formula	space group	system	functional	result
Ag2SiO3	P212121	-	HSE	calculated lowest direct bandgap 2.02 eV; bandgap calculated with spin–orbit coupling (SOC) 2.00 eV
Cu3Sc3Te8	R-3m	(01-12) surface	r²SCAN	E$_{surf}$ 0.34 J m⁻²